Computed values

Q: What does transition-state theory on HSE06-D3(BJ)//r2SCAN+rVV10 give for trimethylindium adsorbed on a full inhibitor layer of (dimethylamino)trimethylsilane (bound by SiMe3(NMe2) + H* → SiC3H9* + C2H7N; 2.8 per nm²), less one molecule per cell, on amorphous SiO2 with 4.1 OH/nm² (1.45 nm² cell) (remark: not checked against measurements; one patch of a glass that a learned potential made; the slab has a lower form; with estimated vibrations)?
A: The Arrhenius activation energy of molecular desorption (250 °C) is 0.69 eV, the log10 of the rate constant of molecular desorption in s⁻¹ (150 °C) is 10.9 and the log10 of the rate constant of molecular desorption in s⁻¹ (250 °C) is 12.5.